Simulation summary

Calculations on the clean Cu(100) surface after uptake of 23.7 O atoms/nm² (lateral cell area of 1.01 nm²) with r2SCAN+rVV10 (remark: a rebuilt layer, which a real surface needn't reach; from a provisional projection; its electronic state is in doubt; r2SCAN+rVV10's magnetism here may be an artefact) yield a mean ICOHP of the intact back bonds to Cu before the modification (surface Cu bonded to 2 O of the added atoms) of -0.86 eV and a mean ICOHP of the intact back bonds to Cu after the modification (surface Cu bonded to 2 O of the added atoms) of -0.58 eV.